Calculated properties

Formula	System	Method	Remark	Result
clean tungsten (110) surface	reaction MoCl5 → MoCl4* + Cl* at a full inhibitor layer of p-toluidine (bound by toluidine → C7H8N* + ½ H2; 2.0 per nm²), simulation cell cross-section 1.48 nm²	optB88-vdW//r²SCAN+rVV10	not checked against measurements; the inhibitors move aside, over an unknown barrier	transition-state energy relative to the separated reactants 0.29 eV; change in transition-state energy due to the inhibitor (inhibited − uninhibited, most favorable site on each) 6.28 eV; energy change of reaction from isolated reactants to adsorbed products -0.95 eV
amorphous SiO2 surface with an OH density of 4.1 nm⁻²	reaction O-[C2H6ClSi]* + Hf(NMe2)4 → O-Hf(NMe2)3* + [C2H6ClSi]NMe2 (Hf(NMe2)4 = tetrakis(dimethylamido)hafnium) at a full inhibitor layer of dichlorodimethylsilane (bound by SiMe2Cl2 + H* → SiC2H6Cl* + HCl; 2.8 per nm²), less one molecule per cell,, simulation cell cross-section 1.45 nm²	rev-vdW-DF2//r²SCAN+rVV10	not checked against measurements; from a constrained structure, not a true saddle; one patch of a glass that a learned potential made; the slab has a lower form; the true top may be higher	transition-state energy relative to the separated reactants 0.20 eV; energy barrier with respect to the adsorbed state 0.91 eV